When perovskite CaTiO3 with 1 La for Ca and 1 Na for Ca in 8 formula units (lowest arrangement found, stress-free, space group Pm) is calculated with r²SCAN+rVV10 (remark: not checked against measurements), the effective coordination number of Na is 7.5, the greatest distance of any Na atom from its ideal site is 0.09 Å, the average La–ligand bond length is 2.541 Å, the minimum La bond distance d_min is 2.374 Å, the effective coordination number of La is 8.8 and the greatest distance of any La atom from its ideal site is 0.14 Å.
We ran r²SCAN+rVV10 on perovskite SrTiO3 with 4 Na for Sr and 4 Nb for Ti in 8 formula units (one quasi-random cell, stress-free, space group P1) (remark: not checked against measurements) and found that its effective coordination number of Na is 8.4, its greatest distance of any Na atom from its ideal site is 0.44 Å, its average Ti–ligand bond length is 1.934 Å, its minimum Ti bond distance d_min is 1.792 Å, its effective coordination number of Ti is 5.3 and its greatest distance of any Ti atom from its ideal site is 0.22 Å.